NbCl5 adsorbed on Si(100)-(2×1), with one OH and one H on each dimer, and every OH on the same side of the row, coverage 0.85 per nm², intact; r2SCAN+rVV10; shortest adsorbate–surface Nb–O distance: 2.19 Å; shortest H-bond distance r(H···Cl), surface O-H donor: 2.35 Å; largest Nb-Cl bond length change upon adsorption: 0.080 Å